In8N7As (space group #42); PET-OMat-S (machine-learned potential); ΔE_f 0.08 eV atom⁻¹
CdZnSe2 (space group #156); r2SCAN+D3(BJ); ΔE_f -0.75 eV atom⁻¹